At the HISS level, Pt-site Ir in PtRhSi [F-43m] (substitution level 1/8) shows a density of states within about 0.4 eV of the Fermi level of 0.261 states/eV per atom.
At the MS-PBEl level, TiScMgS4 [Imma] shows a density of states within about 0.4 eV of the Fermi level of 0.212 states/eV per atom, a spin polarisation near the Fermi level of 97.67 % and a largest spin moment on one atom of 0.868 μB.
According to r²SCAN+SOC, Nb2TaN3 [P-3m1] has a density of states within about 0.4 eV of the Fermi level of 0.184 states/eV per atom.
According to GGA-PBEsol, neutral antisite C on the B sublattice in LaB2C [R-3m] (48 atoms/cell) has a density of states within about 0.4 eV of the Fermi level of 0.296 states/eV per atom.
At the HSEsol level, a neutral P-site vacancy in Ba5SbP2 [Fmmm] (32 atoms/cell) shows a density of states within about 0.4 eV of the Fermi level of 0.532 states/eV per atom.
At the MS1 level, Cd-site Ni in rocksalt cadmium monoxide (substitution level 1/16) shows a density of states within about 0.4 eV of the Fermi level of 0.223 states/eV per atom, a spin polarisation near the Fermi level of 16.28 %, a net spin moment of the cell of 1.991 μB and a largest spin moment on one atom of 1.676 μB.
According to DFT-LDA, neutral antisite Au on the Al sublattice in Al2Au4ScMg [R-3m] (32 atoms/cell) has a density of states within about 0.4 eV of the Fermi level of 0.395 states/eV per atom.
At the DFT-LDA level, Co3IrZr2 [R-3m] shows a density of states within about 0.4 eV of the Fermi level of 1.251 states/eV per atom.